With r2SCAN+rVV10, we obtain for SiH(NMe2)3 adsorbed on fluorinated β-Ga2O3(010), with 2.9 terminal F and 8.7 bridging F per nm² (undissociated, 0.73 molecules/nm²) (remark: the surface is metastable, as it has a lower form) a shortest bond from adsorbate N to surface Ga of 2.00 Å, a shortest bond from adsorbate Si to surface F of 1.80 Å, a largest change in Si-N bond length on adsorption of 0.195 Å, a largest change in C-N bond length on adsorption of 0.061 Å and a largest change in C-H bond length on adsorption of -0.015 Å. With r2SCAN+rVV10, we obtain for SiH2(NHtBu)2 adsorbed on bare GaN(10-10) (undissociated, 0.55 molecules/nm²) (remark: partly dissociated, with a bond stretched by over 18%) a shortest bond from adsorbate N to surface Ga of 1.95 Å, a shortest bond from adsorbate Si to surface N of 1.77 Å, a largest change in Si-N bond length on adsorption of 0.380 Å, a largest change in C-N bond length on adsorption of 0.048 Å and a largest change in Si-H bond length on adsorption of -0.012 Å.